DFT results

* GaN, vacancy-F pair (Va_Ga–F_i), charge -1, spin 1/2, about C1 symmetry, nucleus: Ga with 4 N at 1.92 to 1.96 Å, 1.92 Å from the atom with the most spin: HSE06 (remark: the isotropic part lacks core polarization) isotropic hyperfine parameter a(⁶⁹Ga) -104 MHz, ⁶⁹Ga anisotropic hyperfine parameter b (A∥ = a + 2b) 1.30 MHz